DFT-r2SCAN gives ordered CeSe0.5S0.5 in R-3m a nearest neighbours (Ce–S) of 2.89 Å and a nearest neighbours (Ce–Se) of 3.03 Å.
DFT-r2SCAN gives BaLaCu2Si2 in P-3m1 a field gradient Vzz (Si) of -1.40 ×10²¹ V/m² and a field gradient's asymmetry (Si) of 0.00.
DFT-r2SCAN predicts that YCoCuGe2 in I-4m2 has a shear modulus of 68.5 GPa, a Young's modulus of 171 GPa, a Poisson ratio of 0.25, a density of 7.22 g/cm³, a hydrostatic bulk modulus of 114 GPa and a universal anisotropy index of 0.11.
r²SCAN+U predicts that CuAs2O6 in C2/m has a mean field temperature of 27 K, a Curie Weiss temperature of -29 K, a magnon bandwidth of 14 meV, a fastest magnon speed of 13 km/s and a slowest magnon speed of 0.54 km/s.
DFT-r2SCAN gives TiNi12Ga3 in P4/mmm a resistivity times mean free path along worst axis of 28.1 ×10⁻¹⁶ Ω m² and a spin polarisation of current of 5 %.
DFT-r2SCAN predicts that La2MgGa6 in P-3m1 has an electrons per atom (filled shells, La 5d) of 2.3, a band centre from the Fermi level (filled shells, La 5d) of -2.35 eV, an electrons per atom (filled shells, La 4f) of 0.2, a band centre from the Fermi level (filled shells, La 4f) of -1.61 eV, an electrons per atom (filled shells, Ga 4s) of 1.1 and a band centre from the Fermi level (filled shells, Ga 4s) of -6.17 eV.
r²SCAN+rVV10 gives C16H16N2O4Zn in P2/c a nearest neighbours (H–C) of 1.08 Å, a nearest neighbours (C–O) of 1.24 Å, a nearest neighbours (C–C) of 1.34 Å, a nearest neighbours (N–C) of 1.34 Å and a nearest neighbours (Zn–O) of 1.93 Å.
DFT-r2SCAN predicts that Zr4SnSbN2 in P-6m2 has a permittivity at 633 nm (ε1) of 0.81 and a permittivity at 633 nm (ε2) of 20.
As measured, SiC (R3m) has a band gap of 2.95 eV (15R, 300 K, exciton energy gap, binding energy not added). GW (G0W0@r²SCAN) gives 15R-SiC in R3m a theoretical band gap of 3.20 eV.
r²SCAN+rVV10 predicts that BaSnSiS4 in P21/m (remark: elastically unstable) has a density of 3.92 g/cm³.
r²SCAN shifted to the HSE06 gap gives Ba4Nb2WO12 in R3m a refractive index at 589 nm (across c) of 2.23 and a refractive index at 589 nm (along c) of 2.12.
DFT-r2SCAN predicts that SrZnIn4 in Cmcm has an absorption of a small sphere in water (400 to 700 nm) of 10 μm²/μm³ and an absorption of a small sphere in water (700 to 1350 nm) of 3.0 μm²/μm³.
r²SCAN+rVV10 predicts that C13H11NSSe in P-1 has a formation energy of 0.11 eV per atom.
DFT-r2SCAN predicts that Mg3NbPt4 in P4/mmm has a plasma frequency of 5.77 eV, a rms Fermi velocity of 7.50 ×10⁵ m/s, a resistivity times mean free path of 12.1 ×10⁻¹⁶ Ω m², a lowest plasma frequency of 5.45 eV, a highest plasma frequency of 5.93 eV and a resistivity times mean free path along best axis of 11.8 ×10⁻¹⁶ Ω m².
r²SCAN+rVV10 gives C16H18ClNO2S in P-1 a mean Bader charge (C) of 0.09 e, a mean Bader charge (H) of 0.08 e, a mean Bader charge (O) of -1.29 e, a mean Bader charge (N) of -1.31 e, a mean Bader charge (S) of 1.32 e and a mean Bader charge (Cl) of -0.31 e.
DFT-r2SCAN gives NbRhPtZn in I-4m2 a unscreened plasma energy of free electrons of 3.08 eV, a least unscreened plasma energy over polarisations of 2.51 eV, a lowest plasmon of 14.06 eV, a sunlight absorbed by an opaque piece of 45 %, a daylight through a 10 nm film of 16 % and a width of hyperbolic range of 0.00 eV.
DFT-r2SCAN gives millerite (NiS) in R3m a field gradient Vzz (Ni) of -5.70 ×10²¹ V/m², a field gradient's asymmetry (Ni) of 0.09, a quadrupole coupling size (Ni) of 22.3 MHz, a highest NQR line (Ni) of 11.2 MHz, a field gradient Vzz (S) of 0.59 ×10²¹ V/m² and a field gradient's asymmetry (S) of 0.26.
r²SCAN+U predicts that ZnVO3 in Pnma has an elastic constant (C11) of 420 GPa, an elastic constant (C12) of 131 GPa, an elastic constant (C13) of 172 GPa, an elastic constant (C22) of 346 GPa, an elastic constant (C23) of 105 GPa and an elastic constant (C33) of 345 GPa.
DFT-r2SCAN predicts that FeCoPt6 in P4/mmm has a resistivity times mean free path along worst axis of 10.5 ×10⁻¹⁶ Ω m².
DFT-HSE06 predicts that Rb2PuBr6 in Fm-3m has a theoretical band gap of 2.32 eV.
DFT-r2SCAN gives Mo2Rh2Pt5 in C2/m an elastic constant (C44) of 171 GPa, an elastic constant (C55) of 122 GPa, an elastic constant (C66) of 158 GPa, an elastic constant (C15) of 32.1 GPa, an elastic constant (C25) of 6.2 GPa and an elastic constant (C35) of -43.0 GPa.
r²SCAN+SOC gives Ag2MgTiS4 in I-4 a valence spin splitting of 16 meV and a conduction spin splitting of 0.00 meV.
DFT-r2SCAN predicts that Sc4PtAg3 in P4/mmm has a mean Bader charge (Sc) of 1.58 e, a mean Bader charge (Pt) of -1.94 e and a mean Bader charge (Ag) of -1.47 e.
r²SCAN+U predicts that RbIn2MoF8 in C2/m has an electron mass (along c) of 0.38 m_e, an electron mass (along b) of 4.3 m_e and an electron mass (normal to the bc plane) of 5.1 m_e.